DFT-r2SCAN gives an Ir-for-Co substitution (site 2 of 4) in Mg3HfCo8 (P3m1, no. 156) (1 in 24) a density of states within about 0.4 eV of the Fermi level of 0.823 states/eV per atom, a spin polarisation near the Fermi level of -53.99 %, a net spin moment of the cell of 33.31 μB and a largest spin moment on one atom of 1.767 μB.

PBEsol+D3(BJ) predicts that the (100) surface of B3N2P (I-4m2) (5.5 Å film) (remark: doubtful: it includes the strain energy of another functional's geometry) has a surface energy of 1.91 J/m².

SG4 predicts that Na substituting for Cr in TiCr2 (Fd-3m) (1 in 16) has a density of states within about 0.4 eV of the Fermi level of 0.967 states/eV per atom.

DFT-HSE06 predicts that FeCoGa (I4mm, no. 107) has a density of states within about 0.2 eV of the Fermi level of 0.388 states/eV per atom, a spin polarisation near the Fermi level of -47.47 % and a largest spin moment on one atom of 3.059 μB.